DFT results

copper aluminum dioxide (No. 166), temperature: 300, mass of: Cu, mass: 16.0 by Boltzmann equation in PET-MAD, on a structure that the potential relaxed and DFT didn't, with Cu's mass set to 16 => direction-averaged lattice thermal conductivity κ_lat at room temperature from the phonon BTE with a machine learning potential and one element's atomic mass altered 61.55 W/mK, lattice thermal conductivity along the most conductive direction at room temperature from the Boltzmann transport equation (machine-learned potential, atomic mass of one element changed) 75.61 W/mK, phonon thermal conductivity κph in the lowest-κ direction at room temperature, from the Boltzmann equation with an ML potential and a modified mass for one element 54.52 W/mK, lattice thermal conductivity anisotropy ratio κ_max/κ_min at room temperature (BTE, machine-learned potential, one element's mass changed) 1.39, isotopically pure κ_lat at room temperature (orientational average, phonon BTE, machine-learned force field, mass substitution on one element) 62.20 W/mK, average phonon linewidth-to-frequency ratio at room temperature from the Boltzmann transport equation using a machine-learned potential with the mass of one element altered 0.77 %
PbY3BiSi3O13 (P63), temperature: 300, mass of: Bi, mass: 88.9 by Boltzmann equation in PET-MAD, on a structure that the potential relaxed and DFT didn't, with Bi's mass set to 88.9 => direction-averaged lattice thermal conductivity κ_lat at room temperature from the phonon BTE with a machine learning potential and one element's atomic mass altered 1.23 W/mK, lattice thermal conductivity along the most conductive direction at room temperature from the Boltzmann transport equation (machine-learned potential, atomic mass of one element changed) 1.77 W/mK, phonon thermal conductivity κph in the lowest-κ direction at room temperature, from the Boltzmann equation with an ML potential and a modified mass for one element 0.96 W/mK, lattice thermal conductivity anisotropy ratio κ_max/κ_min at room temperature (BTE, machine-learned potential, one element's mass changed) 1.84, isotopically pure κ_lat at room temperature (orientational average, phonon BTE, machine-learned force field, mass substitution on one element) 1.23 W/mK, average phonon linewidth-to-frequency ratio at room temperature from the Boltzmann transport equation using a machine-learned potential with the mass of one element altered 4.59 %
Sn4RhRu3Nb4Li3 (No. 215), temperature: 300, mass of: Sn, mass: 72.6 by Boltzmann equation in PET-MAD, on a structure that the potential relaxed and DFT didn't, with Sn's mass set to 72.6 => direction-averaged lattice thermal conductivity κ_lat at room temperature from the phonon BTE with a machine learning potential and one element's atomic mass altered 6.37 W/mK, lattice thermal conductivity along the most conductive direction at room temperature from the Boltzmann transport equation (machine-learned potential, atomic mass of one element changed) 6.37 W/mK, phonon thermal conductivity κph in the lowest-κ direction at room temperature, from the Boltzmann equation with an ML potential and a modified mass for one element 6.37 W/mK, lattice thermal conductivity anisotropy ratio κ_max/κ_min at room temperature (BTE, machine-learned potential, one element's mass changed) 1.00, isotopically pure κ_lat at room temperature (orientational average, phonon BTE, machine-learned force field, mass substitution on one element) 6.49 W/mK, average phonon linewidth-to-frequency ratio at room temperature from the Boltzmann transport equation using a machine-learned potential with the mass of one element altered 0.83 %
Ca3As2O6 (No. 14), temperature: 300, mass of: As, mass: 209.0 by Boltzmann equation in PET-MAD, on a structure that the potential relaxed and DFT didn't, with As's mass set to 209 => direction-averaged lattice thermal conductivity κ_lat at room temperature from the phonon BTE with a machine learning potential and one element's atomic mass altered 1.13 W/mK, lattice thermal conductivity along the most conductive direction at room temperature from the Boltzmann transport equation (machine-learned potential, atomic mass of one element changed) 1.28 W/mK, phonon thermal conductivity κph in the lowest-κ direction at room temperature, from the Boltzmann equation with an ML potential and a modified mass for one element 1.04 W/mK, lattice thermal conductivity anisotropy ratio κ_max/κ_min at room temperature (BTE, machine-learned potential, one element's mass changed) 1.23, isotopically pure κ_lat at room temperature (orientational average, phonon BTE, machine-learned force field, mass substitution on one element) 1.14 W/mK, average phonon linewidth-to-frequency ratio at room temperature from the Boltzmann transport equation using a machine-learned potential with the mass of one element altered 4.17 %
zinc gallium telluride (No. 82), temperature: 300, mass of: Zn, mass: 200.6 by Boltzmann equation in PET-MAD, on a structure that the potential relaxed and DFT didn't, with Zn's mass set to 200.6 => direction-averaged lattice thermal conductivity κ_lat at room temperature from the phonon BTE with a machine learning potential and one element's atomic mass altered 4.35 W/mK, lattice thermal conductivity along the most conductive direction at room temperature from the Boltzmann transport equation (machine-learned potential, atomic mass of one element changed) 4.42 W/mK, phonon thermal conductivity κph in the lowest-κ direction at room temperature, from the Boltzmann equation with an ML potential and a modified mass for one element 4.20 W/mK, lattice thermal conductivity anisotropy ratio κ_max/κ_min at room temperature (BTE, machine-learned potential, one element's mass changed) 1.05, isotopically pure κ_lat at room temperature (orientational average, phonon BTE, machine-learned force field, mass substitution on one element) 4.59 W/mK, average phonon linewidth-to-frequency ratio at room temperature from the Boltzmann transport equation using a machine-learned potential with the mass of one element altered 0.80 %
Ca2Pt3O8 (R-3m), temperature: 300, mass of: Pt, mass: 75.0 by Boltzmann equation in PET-MAD, on a structure that the potential relaxed and DFT didn't, with Pt's mass set to 75 => direction-averaged lattice thermal conductivity κ_lat at room temperature from the phonon BTE with a machine learning potential and one element's atomic mass altered 22.99 W/mK, lattice thermal conductivity along the most conductive direction at room temperature from the Boltzmann transport equation (machine-learned potential, atomic mass of one element changed) 27.08 W/mK, phonon thermal conductivity κph in the lowest-κ direction at room temperature, from the Boltzmann equation with an ML potential and a modified mass for one element 14.79 W/mK, lattice thermal conductivity anisotropy ratio κ_max/κ_min at room temperature (BTE, machine-learned potential, one element's mass changed) 1.83, isotopically pure κ_lat at room temperature (orientational average, phonon BTE, machine-learned force field, mass substitution on one element) 23.21 W/mK, average phonon linewidth-to-frequency ratio at room temperature from the Boltzmann transport equation using a machine-learned potential with the mass of one element altered 0.70 %
OsS2 (Pa-3), temperature: 300, mass of: S, mass: 4.0 by Boltzmann equation in PET-MAD, on a structure that the potential relaxed and DFT didn't, with S's mass set to 4 => direction-averaged lattice thermal conductivity κ_lat at room temperature from the phonon BTE with a machine learning potential and one element's atomic mass altered 71.27 W/mK, lattice thermal conductivity along the most conductive direction at room temperature from the Boltzmann transport equation (machine-learned potential, atomic mass of one element changed) 71.27 W/mK, phonon thermal conductivity κph in the lowest-κ direction at room temperature, from the Boltzmann equation with an ML potential and a modified mass for one element 71.27 W/mK, lattice thermal conductivity anisotropy ratio κ_max/κ_min at room temperature (BTE, machine-learned potential, one element's mass changed) 1.00, isotopically pure κ_lat at room temperature (orientational average, phonon BTE, machine-learned force field, mass substitution on one element) 76.51 W/mK, average phonon linewidth-to-frequency ratio at room temperature from the Boltzmann transport equation using a machine-learned potential with the mass of one element altered 0.73 %
Sc2Sr3Ge3O12 (No. 230), temperature: 300, mass of: Sr, mass: 40.1 by Boltzmann equation in PET-MAD, on a structure that the potential relaxed and DFT didn't, with Sr's mass set to 40.1 => direction-averaged lattice thermal conductivity κ_lat at room temperature from the phonon BTE with a machine learning potential and one element's atomic mass altered 7.80 W/mK, lattice thermal conductivity along the most conductive direction at room temperature from the Boltzmann transport equation (machine-learned potential, atomic mass of one element changed) 7.80 W/mK, phonon thermal conductivity κph in the lowest-κ direction at room temperature, from the Boltzmann equation with an ML potential and a modified mass for one element 7.80 W/mK, lattice thermal conductivity anisotropy ratio κ_max/κ_min at room temperature (BTE, machine-learned potential, one element's mass changed) 1.00, isotopically pure κ_lat at room temperature (orientational average, phonon BTE, machine-learned force field, mass substitution on one element) 7.85 W/mK, average phonon linewidth-to-frequency ratio at room temperature from the Boltzmann transport equation using a machine-learned potential with the mass of one element altered 1.16 %
indium pyrosilicate (No. 227), temperature: 300, mass of: In, mass: 27.0 by Boltzmann equation in PET-MAD, on a structure that the potential relaxed and DFT didn't, with In's mass set to 27 => direction-averaged lattice thermal conductivity κ_lat at room temperature from the phonon BTE with a machine learning potential and one element's atomic mass altered 5.12 W/mK, lattice thermal conductivity along the most conductive direction at room temperature from the Boltzmann transport equation (machine-learned potential, atomic mass of one element changed) 5.12 W/mK, phonon thermal conductivity κph in the lowest-κ direction at room temperature, from the Boltzmann equation with an ML potential and a modified mass for one element 5.12 W/mK, lattice thermal conductivity anisotropy ratio κ_max/κ_min at room temperature (BTE, machine-learned potential, one element's mass changed) 1.00, isotopically pure κ_lat at room temperature (orientational average, phonon BTE, machine-learned force field, mass substitution on one element) 5.13 W/mK, average phonon linewidth-to-frequency ratio at room temperature from the Boltzmann transport equation using a machine-learned potential with the mass of one element altered 3.63 %
copper(I) gallium oxide (No. 166), temperature: 300, mass of: Ga, mass: 50.9 by Boltzmann equation in PET-MAD, on a structure that the potential relaxed and DFT didn't, with Ga's mass set to 50.9 => direction-averaged lattice thermal conductivity κ_lat at room temperature from the phonon BTE with a machine learning potential and one element's atomic mass altered 29.34 W/mK, lattice thermal conductivity along the most conductive direction at room temperature from the Boltzmann transport equation (machine-learned potential, atomic mass of one element changed) 46.39 W/mK, phonon thermal conductivity κph in the lowest-κ direction at room temperature, from the Boltzmann equation with an ML potential and a modified mass for one element 20.81 W/mK, lattice thermal conductivity anisotropy ratio κ_max/κ_min at room temperature (BTE, machine-learned potential, one element's mass changed) 2.23, isotopically pure κ_lat at room temperature (orientational average, phonon BTE, machine-learned force field, mass substitution on one element) 29.98 W/mK, average phonon linewidth-to-frequency ratio at room temperature from the Boltzmann transport equation using a machine-learned potential with the mass of one element altered 2.42 %
SnYLi (No. 216), temperature: 300, mass of: Li, mass: 60.0 by Boltzmann equation in PET-MAD, on a structure that the potential relaxed and DFT didn't, with Li's mass set to 60 => direction-averaged lattice thermal conductivity κ_lat at room temperature from the phonon BTE with a machine learning potential and one element's atomic mass altered 3.62 W/mK, lattice thermal conductivity along the most conductive direction at room temperature from the Boltzmann transport equation (machine-learned potential, atomic mass of one element changed) 3.62 W/mK, phonon thermal conductivity κph in the lowest-κ direction at room temperature, from the Boltzmann equation with an ML potential and a modified mass for one element 3.62 W/mK, lattice thermal conductivity anisotropy ratio κ_max/κ_min at room temperature (BTE, machine-learned potential, one element's mass changed) 1.00, isotopically pure κ_lat at room temperature (orientational average, phonon BTE, machine-learned force field, mass substitution on one element) 3.78 W/mK, average phonon linewidth-to-frequency ratio at room temperature from the Boltzmann transport equation using a machine-learned potential with the mass of one element altered 1.60 %
Fe2Pb2Si2O9 (No. 55), temperature: 300, mass of: Pb, mass: 30.0 by Boltzmann equation in PET-OMat, on a structure that the potential relaxed and DFT didn't, with Pb's mass set to 30 => direction-averaged lattice thermal conductivity κ_lat at room temperature from the phonon BTE with a machine learning potential and one element's atomic mass altered 2.25 W/mK, isotopically pure κ_lat at room temperature (orientational average, phonon BTE, machine-learned force field, mass substitution on one element) 2.25 W/mK, average phonon linewidth-to-frequency ratio at room temperature from the Boltzmann transport equation using a machine-learned potential with the mass of one element altered 3.70 %, proportion of lattice thermal conductivity due to intermode tunnelling at room temperature (Boltzmann transport, ML interatomic potential, modified mass for one element) 28.00 %, 4ph share of the total scattering rate of heat-carrying phonons at room temperature (phonon BTE with an ML potential, mass substitution on one element) 14.0 %, phonon MFP at 50% κL accumulation at room temperature from the MLIP-based BTE with the atomic mass of one element modified 9.1 nm